We ran DFT-r2SCAN on SrCu5Al7 [#44] and found that its volume per atom is 15.2 Å3/atom.
When RbK2Sn2Cl7 [#44] is calculated with r²SCAN+rVV10, the energy offset between the first and second valence bands is 0.55 eV.
We ran DFT-r2SCAN on Fe3PdAl4 [#10] (remark: metallic, and in good metals electrons carry most of the heat) and found that its B/G is 1.82, its P-wave velocity V_P is 6.12 km/s, its transverse elastic wave velocity v_t is 3.45 km/s, its Debye-averaged speed of sound is 3.83 km/s, its T_D is 485 K and its minimum lattice thermal conductivity κ_min is 1.3 W m-1 K-1.
We ran DFT-r2SCAN on La2CuAl [#11] and found that its 5d orbital population per La atom (occupied states) is 2.3, its DOS-weighted average of E − E_F over occupied La 5d states is -1.46 eV, its 4f orbital population per La atom (occupied states) is 0.1, its DOS-weighted average of E − E_F over occupied La 4f states is -1.26 eV, its 3d orbital population per Cu atom (occupied states) is 9.7 and its DOS-weighted average of E − E_F over occupied Cu 3d states is -3.39 eV.
When MgMnV5O12 [#1] is calculated with r²SCAN+U, the μ_0M_s is 0.50 T.
When Sr2YMn2O7 [P21/m] is calculated with r²SCAN+U, the mass density is 5.54 g cm⁻³.
When K2Ca4USi4O16 [P-1] is calculated with DFT-r2SCAN, the closest Si–O contact distance is 1.61 Å, the closest U–O contact distance is 1.86 Å, the closest Ca–O contact distance is 2.30 Å and the closest K–O contact distance is 2.73 Å.
We ran DFT-r2SCAN on La2Co3RhAs4 [#115] and found that its free-carrier plasma frequency is 2.41 eV, its root mean square (RMS) electron velocity on the Fermi surface is 2.94 ×10⁵ m/s, its ρλ is 28.6 ×10⁻¹⁶ Ω m², its smallest principal plasma frequency is 1.83 eV, its maximum Drude plasma frequency is 2.65 eV and its figure of merit ρλ along the optimal transport axis is 24.3 ×10⁻¹⁶ Ω m².
When Cs2PaBr5F [#107] is calculated with r²SCAN+rVV10, the electron density-of-states effective mass is 11 m_0, the effective density of states at the conduction band edge at room temperature is 9.4e+20 cm^-3, the energy separation to the next conduction band of the same spin is 0.00 eV, the separation between the spin-up and spin-down conduction band minima is 0.43 eV, the hole DOS mass m_dh is 23 m_0 and the effective density of states in the valence band at room temperature is 2.7e+21 cm^-3.
We ran DFT-r2SCAN on Zr3Ru2Si4 [#12] and found that its free-carrier plasma frequency is 3.03 eV, its root mean square (RMS) electron velocity on the Fermi surface is 3.70 ×10⁵ m/s, its ρλ is 21.2 ×10⁻¹⁶ Ω m², its smallest principal plasma frequency is 2.06 eV, its maximum Drude plasma frequency is 3.62 eV and its figure of merit ρλ along the optimal transport axis is 16.0 ×10⁻¹⁶ Ω m².
When Rh5PdIn6 [Cmmm] is calculated with DFT-r2SCAN (remark: elastically unstable), the C11 is 262 GPa, the C12 is 92.8 GPa, the C13 is 139 GPa, the C22 is 259 GPa, the C23 is 138 GPa and the C33 is 219 GPa.
When Y2HfAg [#123] is calculated with DFT-r2SCAN, the DOS at E_F with SOC is 0.91 per eV per atom.
When CsCoCrCl6 [C2] is calculated with r²SCAN+U+rVV10, the Co atomic magnetic moment μ(Co) is 2.66 μB and the Cr atomic magnetic moment μ(Cr) is -2.74 μB.
When Sc3CuSe [#12] is calculated with DFT-r2SCAN, the formation energy from the elements is -0.78 eV atom⁻¹.
When C8H4N16O2 [#14] is calculated with r²SCAN+rVV10, the 2p orbital population per N atom (occupied states) is 3.2 and the VBM-referenced center of mass of the occupied N 2p partial DOS is -4.81 eV.
We ran DFT-r2SCAN on La6Ga11NbO28 [#5] and found that its average Bader volume of La is 18.8 Å³, its average Bader volume of Ga is 8.3 Å³, its average Bader volume of Nb is 8.9 Å³ and its average Bader volume of O is 14.0 Å³.
We ran DFT-r2SCAN on Sr3AgAl3Ge2 [#189] and found that its B_0 is 53 GPa.
We ran DFT-r2SCAN on silver metasilicate [#19] and found that its electron mass parallel to the c-axis is 0.43 m_0, its effective mass of electrons along the crystallographic a axis is 0.51 m_0 and its electron effective mass along b is 0.62 m_0.
When PdAuBi2 [#164] is calculated with DFT-r2SCAN, the free-carrier plasma frequency is 6.18 eV, the root mean square (RMS) electron velocity on the Fermi surface is 9.41 ×10⁵ m/s, the ρλ is 12.7 ×10⁻¹⁶ Ω m², the smallest principal plasma frequency is 5.14 eV, the maximum Drude plasma frequency is 6.64 eV and the figure of merit ρλ along the optimal transport axis is 11.3 ×10⁻¹⁶ Ω m².
We ran DFT-r2SCAN on Sr2AuGa [#11] and found that its imaginary part of the interband dielectric function at 0.5 eV is 61, its imaginary part of the interband dielectric function at 0.75 eV is 53, its imaginary part of the interband dielectric function at 1 eV is 22, its imaginary part of the interband dielectric function at 1.25 eV is 14, its imaginary part of the interband dielectric function at 1.5 eV is 12 and its imaginary part of the interband dielectric function at 2 eV is 8.2.
When La3Ag3Zn8 [#71] is calculated with DFT-r2SCAN, the C11 is 128 GPa, the C12 is 61.7 GPa, the C13 is 36.4 GPa, the C22 is 108 GPa, the C23 is 59.9 GPa and the C33 is 116 GPa.
We ran r²SCAN+rVV10 on Ag2Cl6F [#15] and found that its DOS at E_F is 0.50 per eV per atom.
We ran r²SCAN shifted to the HSE06 gap on NaCoSeS [R3m] and found that its n_∞ is 3.01, its electronic dielectric constant is 9.05, its refractive index at a wavelength of 589 nm is 3.79, its birefringence Δn at long wavelengths is 0.547, its birefringence at 589 nm is 0.892 and its absorption threshold for vertical transitions at α = 1 μm⁻¹ is 2.24 eV.
When RbKPbO3 [#15] is calculated with DFT-r2SCAN, the energy offset between the first and second valence bands is 0.00 eV.